Simulation summary

Task: estimate the r²SCAN result for a (110) film of BaPdS2 (about 11 Å thick, with Ca for the outermost Ba).
Answer: ionization potential 4.32 eV

Q: What does HSE06 give for the (11-20) surface of NiCuF6 (R-3) (4.9 Å film)?
A: The ionization potential is 11.25 eV.

Q: What does r2SCAN+SOC give for a free-standing 2D crystal of nickel selenide NiSe₂?
A: The ionization potential is 4.99 eV.

Task: estimate the HISS+SOC result for a (110)-oriented beta-RbSiH₃ surface (14.0 Å thick film).
Answer: ionization potential 4.77 eV

Task: estimate the PBEsol result for the (11-20) surface of BaVF6 (R-3m) (3.7 Å film).
Answer: ionization potential 5.26 eV

Q: What does HSE06 give for a (101̄0)-oriented hexagonal Na₃Ba₃PBi₂ surface (P6̄2m) (7.2 Å thick film)?
A: The ionization potential is 3.16 eV.

Q: What does r²SCAN give for a (001)-oriented orthorhombic potassium indium sulfide KInS surface (Cmcm) (9.0 Å thick film)?
A: The ionization potential is 3.93 eV.

Q: What does r²SCAN give for a (100)-oriented triclinic rubidium chloride RbCl₃ surface (P1̄) (22.0 Å thick film)?
A: The ionization potential is 7.12 eV.

Task: estimate the r2SCAN+rVV10 result for a sheet of MnPd2O6 (P-31m) (2 layers).
Answer: ionization potential 7.95 eV

Q: What does optB86b-vdW give for a (100)-oriented monoclinic magnesium lead sulfide MgPb₆S₇ surface (C2/m) (12.9 Å thick film)?
A: The ionization potential is 4.71 eV.

Task: estimate the r2SCAN+D4 result for a (101)-oriented tetragonal RaZnPF surface (P4/nmm) (7.6 Å thick film).
Answer: ionization potential 4.14 eV

Q: What does PBEsol give for a (100)-oriented monoclinic cesium cadmium indium phosphide CsCdInP₂ surface (C2/m) (13.7 Å thick film)?
A: The ionization potential is 3.71 eV.

Task: estimate the mTASK result for a sheet of AsS2 (C2) (3 layers).
Answer: ionization potential 5.84 eV

Q: What does r2SCAN+D3(BJ) give for a (100)-oriented tetragonal Sn₃Ge₂Si surface (I4̄m2) (H-terminated 4.3 Å slab)?
A: The ionization potential is 5.01 eV.

Q: What does HSE06 give for the (010) surface of Sr2AlGeP (P21/m) (8.5 Å film)?
A: The ionization potential is 3.04 eV.

Q: What does MVS give for a free-standing 2D crystal of monoclinic LiH₂N (C2/c) (1 layer thick)?
A: The ionization potential is 4.62 eV.